Pa2C2BrCl [P4mm], face: (2 1 3) | DFT-r2SCAN | Wulff area fraction of the main facet family: 83 % | equilibrium crystal shape (ECS) flatness: 12.46 | Wulff shape elongation: 1 | {213} Wulff area fraction: 1 %
Nb4Li3KO8 [P-3m1] | DFT-r2SCAN | Wulff area fraction of the main facet family: 64 % | Wulff shape elongation: 1 | E_f of a 5 nm nanoparticle: -2.433 eV/atom
Th3Ni4I [P-6m2] | r2SCAN+rVV10 | Wulff area fraction of the main facet family: 54 % | Wulff shape elongation: 1
NpNCl [P4/nmm], face: (0 0 1) | DFT-r2SCAN | Wulff area fraction of the main facet family: 73 % | equilibrium crystal shape (ECS) flatness: 5.48 | Wulff shape elongation: 1 | {001} Wulff area fraction: 73 %